Simulation summary

We ran rev-vdW-DF2 on an ordered monolayer of the sulfonic acid C4H10O3S (R-SO3H → RSO3* + ½ H2, R = butyl) on pristine Rh(111) (molecules packed at 4.02 per nm², 1 to a cell) and found that its count of tail torsion angles in the gauche state is 0 per cell, its average number of molecule–surface bonds is 3 per molecule and its bond length ⟨r(O_mol–Rh_surf)⟩ is 2.22 Å. When an ordered monolayer of the amine C8H19N (R-NH2 → RNH2*, R = octyl) on uncoated beta-Ga2O3(010) (molecules packed at 4.37 per nm², 3 to a cell) is calculated with rev-vdW-DF2 (remark: includes a rearrangement of the surface), the count of tail torsion angles in the gauche state is 0 per cell, the average number of molecule–surface bonds is 1 per molecule and the bond length ⟨r(N_mol–Ga_surf)⟩ is 2.04 Å. When an ordered monolayer of the thiol C11H25NS (R-SH → RS* + ½ H2, R = 11-aminoundecyl) on pristine Ni(111) (molecules packed at 4.81 per nm², 1 to a cell) is calculated with rev-vdW-DF2, the count of tail torsion angles in the gauche state is 0 per cell, the average number of molecule–surface bonds is 3 per molecule and the bond length ⟨r(S_mol–Ni_surf)⟩ is 2.18 Å. We ran rev-vdW-DF2 on an ordered monolayer of the sulfonic acid C10H5F17O3S (R-SO3H → RSO3* + H*, R = 1H,1H,2H,2H-perfluorodecyl, H* on a surface anion) on adsorbate-free rutile-type TiO2(110) (molecules packed at 2.61 per nm², 1 to a cell) (remark: sensitive to the slab's thickness) and found that its count of tail torsion angles in the gauche state is 0 per cell, its average number of molecule–surface bonds is 2 per molecule and its bond length ⟨r(O_mol–Ti_surf)⟩ is 2.14 Å. When an ordered monolayer of the aminosilane C8H21NSi (O-H* + R-SiMe2(NMe2) → O-SiMe2R* + HNMe2, R = butyl) on hydroxylated wurtzite ZnO(0001), with 5.6 bridging OH per nm² (molecules packed at 2.77 per nm², 1 to a cell) is calculated with rev-vdW-DF2 (remark: the polar slab has an unscreened field), the count of tail torsion angles in the gauche state is 0 per cell, the average number of molecule–surface bonds is 1 per molecule and the Si_ads–O_surf bond distance is 1.65 Å.